{"formula": "trigonal mercury selenide", "sg": "#154", "case": "+2.4% uniaxial strain along [1-100]", "xc": "HSE06", "lattice constant a [Å]": 4.602, "lattice constant c [Å]": 9.907, "density [g/cm³]": 7.779, "mean distance to the nearest neighbour [Å]": 2.489, "shortest distance from Hg to its first shell of neighbours [Å]": 2.487, "longest distance from Hg to its first shell of neighbours [Å]": 2.493, "experiment": "unstrained HgSe (cubic, F-43m): density 8.21 g/cm³ (298 K)"}